Simulation summary

We ran SevenNet-l3i5 (machine-learned potential) on Sn2Ge5Si (space group P3m1) and found that its volume is 26.0 Å^3/atom.
When the Ta-Ni-Al compound Ta$_{4}$NiAl$_{11}$ (space group #21) (+2% biaxial strain in (001), no Poisson relaxation) is calculated with EAM (force field) (remark: doubtful: it relaxed to a cell whose proportions differ from the given one's by over 8%), the strain energy per atom is 41.08 meV per atom and the avg. in-plane stress (+ = tension) is 3.598 GPa.
When hafnium tin oxide (HfSnO$_{4}$) (space group #18) is calculated with MACE-MPA-0+D3(BJ) (machine-learned potential), the heat of formation is -2.82 eV per atom.
We ran GGA-PBE on hafnium zirconium nitride (HfZrN$_{2}$) (space group #123) (biaxially strained by +3% in the (001) plane) and found that its average DOS within approximately ±0.2 eV of the Fermi level is 0.329 states/eV per atom, its Fermi-surface average of v$_{F}$ is 9.767 10⁵ m/s, its strain energy per atom is 37.68 meV per atom and its avg. in-plane stress (+ = tension) is 15.42 GPa.